rhombohedral MgO6SiSnZn [R3] by WC (remark: doubtful: it includes the strain energy of another functional's geometry) => mixing energy relative to MgZnSn2O6 and MgZnSi2O6 in the R3 structure 31.68 meV atom⁻¹